Computed values

r²SCAN+rVV10 run on Ba2CaCu2Si2 [R-3m, No. 166] finished: density = 4.24 g/cm³, energy above competing phases = 45 meV/atom, cohesive energy = 3.87 eV/atom, states at Fermi level = 0.32 per eV per atom
r²SCAN+rVV10 run on CsAgTe [P-1, No. 2], nonmagnetic calculation finished: density = 5.29 g/cm³, cohesive energy = 2.89 eV/atom
r²SCAN run on MoAlSiH [Pnma, No. 62] finished: density = 5.59 g/cm³, cohesive energy = 4.24 eV/atom, states at Fermi level = 0.038 per eV per atom
r²SCAN+rVV10 run on La4Bi3Te [I4/mmm] finished: density = 7.62 g/cm³, energy above competing phases = -1 meV/atom, cohesive energy = 4.85 eV/atom, states at Fermi level = 0.30 per eV per atom
r²SCAN+rVV10 run on AgCl [F-43m] finished: density = 4.55 g/cm³, energy above competing phases = 93 meV/atom, cohesive energy = 2.82 eV/atom; vs measured: AgCl (Fm-3m): cohesive energy 127 kcal/mol (six-coordinate structure); AgCl (cerargyrite, Fm-3m): density 5.6 g/cm³
r²SCAN run on KCa2Ta3O10 [P21, No. 4] finished: density = 6.61 g/cm³, energy above competing phases = 20 meV/atom, cohesive energy = 6.76 eV/atom
r²SCAN run on InV3O9 [P-6c2, No. 188] finished: density = 2.77 g/cm³, energy above competing phases = 29 meV/atom, cohesive energy = 5.59 eV/atom
r²SCAN+rVV10 run on CsRbIn2Sb2Te2 [P-1, No. 2] finished: density = 4.90 g/cm³, cohesive energy = 2.85 eV/atom
r²SCAN run on MgCoSi [P4/nmm, No. 129] finished: density = 4.26 g/cm³, energy above competing phases = 1 meV/atom, cohesive energy = 4.02 eV/atom, states at Fermi level = 0.39 per eV per atom
r²SCAN run on MgSi(BO3)2 [R-3, No. 148] finished: density = 3.45 g/cm³, energy above competing phases = 61 meV/atom, cohesive energy = 6.36 eV/atom
r²SCAN run on Pd4Ag3Hg [Cmcm, No. 63] finished: density = 12.05 g/cm³, energy above competing phases = 22 meV/atom, cohesive energy = 3.29 eV/atom, states at Fermi level = 0.39 per eV per atom
r²SCAN run on Zr3MoN4 [Pm-3m] finished: density = 7.57 g/cm³, energy above competing phases = 116 meV/atom, cohesive energy = 6.73 eV/atom, states at Fermi level = 0.32 per eV per atom
r²SCAN run on ilmenite-type nickel titanate finished: density = 5.13 g/cm³, energy above competing phases = -7 meV/atom, cohesive energy = 6.05 eV/atom; vs measured: density 5.08 g/cm³
r²SCAN run on Be5Ge2Si3N10 [P21] finished: density = 3.98 g/cm³, energy above competing phases = 3 meV/atom, cohesive energy = 5.57 eV/atom
r²SCAN run on ScPd2Zn [Fm-3m, No. 225] finished: density = 8.52 g/cm³, energy above competing phases = 14 meV/atom, cohesive energy = 4.22 eV/atom, states at Fermi level = 0.56 per eV per atom
r²SCAN run on FeNi7N [P1, No. 1] finished: density = 8.61 g/cm³, energy above competing phases = 69 meV/atom, cohesive energy = 4.66 eV/atom, states at Fermi level = 0.78 per eV per atom
r²SCAN run on AuCu3-type YPt3 finished: density = 16.28 g/cm³, energy above competing phases = -59 meV/atom, cohesive energy = 6.33 eV/atom, states at Fermi level = 0.72 per eV per atom
GGA-PBEsol run on NaWO3 [Pm-3m, No. 221] finished: density = 7.27 g/cm³, energy above competing phases = -6 meV/atom, states at Fermi level = 0.19 per eV per atom
r²SCAN run on Sr4IrO6 [R-3c, No. 167] finished: density = 6.51 g/cm³, energy above competing phases = -22 meV/atom, cohesive energy = 5.35 eV/atom
r²SCAN run on Bi2TeO6 [P42/mnm] finished: density = 7.98 g/cm³, energy above competing phases = 86 meV/atom, cohesive energy = 3.83 eV/atom
r²SCAN run on Rb32AcTi7O31F [P1, No. 1] finished: density = 4.01 g/cm³, energy above competing phases = 17 meV/atom, cohesive energy = 4.27 eV/atom
r²SCAN run on BaGa2ZrO6 [P-1] finished: density = 5.19 g/cm³, energy above competing phases = 36 meV/atom, cohesive energy = 5.83 eV/atom
r²SCAN run on Bi2Si4O11 [P2/c, No. 13] finished: density = 4.32 g/cm³, energy above competing phases = 97 meV/atom, cohesive energy = 5.66 eV/atom
r²SCAN run on Sc4C2SbH2 [P63/mmc, No. 194] finished: density = 4.33 g/cm³, energy above competing phases = -5 meV/atom, cohesive energy = 5.09 eV/atom, states at Fermi level = 0.23 per eV per atom